Simulation summary

At the HSE level, In4GaPSb4 (Cm) shows a calculated band gap of 0.4 eV.